Calculated properties

* Zr4CuAs [P4/mcc], Au substituting for Cu, 1 in 4: HSE06 hybrid DFT (remark: doubtful: it includes the strain energy of another functional's geometry) ΔE_sub -1.03 eV
* Al₄GaIr [Fddd, no. 70], Fe_Ir defect, substituted fraction x = 1/4: DFT (PBEsol) ΔE_sub 1.95 eV
* Ga₂NbPt₉ [P4/mmm, no. 123], Ge_Ga defect, substituted fraction x = 1/4: r2SCAN meta-GGA ΔE_sub 0.94 eV
* Al₂GaO₆Sc [R3, no. 146], Sn_Al defect (site 2 of 2), substituted fraction x = 1/8: DFT (PBEsol) ΔE_sub 5.75 eV